Computed values

surface reaction of acac ligands with adsorbed H₂O to adsorbed Hacac and OH on Ru(10-11), Hacac: acetylacetone (enol), acac: acetylacetonate by r²SCAN+rVV10//rev-vdW-DF2 (remark: the same calculation in rev-vdW-DF2 missed its lab check; the saddle is mainly another motion than the bond's breaking) => barrier height from the separately adsorbed reactants 0.63 eV
step in which adsorbed N₂H₄ and adsorbed O react to give adsorbed NH₂NH and adsorbed OH on Mo(321) by RPBE//rev-vdW-DF2 (remark: the barrier may be too low, as DFT didn't follow the whole path) => barrier height from the separately adsorbed reactants 0.52 eV